Ni-terminated δ-Ni$_{2}$Si(100) with subsurface interstitial S (axes b < a < c, 1.9 S atoms/nm², most stable site up to 2.15 Å deep) was studied in BEEF-vdW on rescaled rev-vdW-DF2 geometries (remark: the same calculation in rev-vdW-DF2 missed its lab check on pure metals; a host atom moved far off its site), where its relative energy vs. surface S equals 2.60 eV.